intermetallic MgZrCo4 (space group F-43m) was studied in EAM (force field), where its shear modulus (Hill average) equals 59.59 GPa, its Young's modulus (Hill average) equals 158.8 GPa, its elastic constant C11 equals 220.7 GPa, its elastic constant C12 equals 126.5 GPa, its elastic constant C44 equals 69.75 GPa and its Poisson's ratio (Hill average) equals 0.332.
In3Ga2AsBi4 (space group Imm2) was studied in PET-MAD-S 1.6 (machine-learned potential), where its shear modulus (Hill average) equals 21.71 GPa, its Young's modulus (Hill average) equals 55.28 GPa, its Poisson's ratio (Hill average) equals 0.273, its longitudinal speed of sound in a polycrystal equals 3.182 km/s, its transverse speed of sound in a polycrystal equals 1.778 km/s and its elastic Debye temperature equals 182.4 K.